DFT results

## rhombohedral Ba2 Cu1 Ga6 Ru1 (#166)
DFT-r2SCAN results
gallium electric field gradient (V_zz): -9.80 ×10²¹ V/m²
asymmetry parameter η of the Ga EFG tensor: 0.14
magnitude of the Ga quadrupole coupling constant: 40.5 MHz
highest Ga NQR frequency: 20.3 MHz

## AgZn2MnS4 (I-42m)
DFT-r2SCAN results
remark: metallic, and in good metals electrons carry most of the heat
B/G: 3.86
longitudinal sound velocity: 4.70 km/s
transverse sound velocity: 2.06 km/s
mean sound velocity v_m: 2.33 km/s
Debye temp.: 253 K
minimal lattice thermal conductivity (k_min): 0.65 W/m-K

## tetragonal Cr1 Ge1 O6 Ru1 (#102)
r²SCAN+U results
electron occupation of the 3d subshell per chromium atom: 4.0
chromium 3d band centre (filled states only, valence band top at zero): -2.61 eV
electron occupation of the 4s subshell per germanium atom: 0.6
germanium 4s band centre (filled states only, valence band top at zero): -8.60 eV
electron occupation of the 4p subshell per germanium atom: 0.9
germanium 4p band centre (filled states only, valence band top at zero): -5.91 eV

## tetragonal Cu2 Dy1 Ge2 (#139)
DFT-r2SCAN results
mean Dy Bader volume: 16.8 Å3
mean Cu Bader volume: 13.9 Å3
mean Ge Bader volume: 19.1 Å3

## cubic B3 N6 Na1 Sr4 (#229)
DFT-r2SCAN results
electron density-of-states effective mass: 0.39 m_e
conduction-band effective DOS at room temperature: 6.1e+18 per cm³
energy offset of the second conduction band from the first: 0.93 eV
effective mass of a hole (m*_h): 0.93 m_e
DOS effective mass m*_DOS (holes): 1.8 m_e
N_v at room temperature: 6.2e+19 per cm³

## tetragonal Ca2 P3 Pd4 (#119)
DFT-r2SCAN results
density of states at the Fermi level: 0.34 per eV per atom

## orthorhombic Ba1 Ca2 Mo1 N4 (#61)
DFT-r2SCAN results
elastic stiffness constant C11: 143 GPa
elastic stiffness constant C12: 30.1 GPa
elastic stiffness constant C13: 41.4 GPa
elastic stiffness constant C22: 131 GPa
elastic stiffness constant C23: 49.7 GPa
elastic stiffness constant C33: 151 GPa

## La2FeAgC (P4/mmm)
DFT-r2SCAN results
intensity reflection coefficient at 450 nm: 48 %
intensity reflection coefficient at 550 nm: 50 %
intensity reflection coefficient at 633 nm: 48 %
intensity reflection coefficient at 650 nm: 48 %

## tetragonal Fe1 Nb1 Pt6 (#123)
DFT-r2SCAN results
resistivity–mean free path product along the worst axis: 28.4 ×10⁻¹⁶ Ω m²

## trigonal Br6 Mn1 Sn1 Tl1 (#149)
r²SCAN+U+rVV10 results
basal-plane hole effective mass: 8.9 m_e
m_h* along c: 13 m_e

## Hf3TiPt2N (Immm)
DFT-r2SCAN results
density of states at the Fermi level: 0.39 per eV per atom

## cubic Cu3 Ni4 O12 Zn1 (#204)
DFT-HSE06 results
calculated bandgap: 0.00 eV